DFT results

crystal  system  method  remark  result
O vacancy in the near-interface region of crystalline monoclinic ZrO2(001) on amorphous SiO2  5.9 Å from interface 2 on the m-ZrO2 side, 3-fold Zr-coordinated site  HSE  one site in one model  total spin magnetization in charge state 0 0.00 μ_B; nearest Zr–Zr spacing across the vacancy for q = 0 3.33 angstrom
interstitial oxygen near the interface between amorphous Al2O3 and bixbyite In2O3(001)  0.4 Å deep in the a-Al2O3 layer measured from interface 2, with bonds to 2 Al and 1 In when charged +2, and to 4 Al when charged -2  HSE  one site in one model; the defect moves or rebonds away from this site  total spin magnetization in charge state 0 0.00 μ_B; d(O–Al), shortest bond of the O atom, q = 0 1.721 angstrom; intrinsic atomic orbital charge, O atom, q = 0 -0.90 e
C_2O≡Si• near the interface of SiO2 on 3C-SiC(001)  0.7 Å into the 3C-SiC from interface 1  HSE  one site in one model  total spin magnetization in charge state 0 1 μ_B; d(Si–O), shortest bond of the Si atom, q = 0 1.657 angstrom; intrinsic atomic orbital charge, Si atom, q = 0 1.00 e; peak single-atom spin from Hirshfeld population analysis, on Si, in the 0 charge state 0.57 μ_B
near-interface V_Si in the HfO2/SiO2/Si(110) gate stack  0.8 Å into the Si from interface 1, the upper (110) face of Si against SiO2, at a site bonded to 1 O + 3 Si  HSE  one site in one model; the carrier is trapped on other atoms nearby  total spin magnetization in charge state -1 1 μ_B; smallest O-Si spacing across the vacancy for defect charge -1 1.68 angstrom; peak single-atom spin from Hirshfeld population analysis, on Si, in the -1 charge state 0.21 μ_B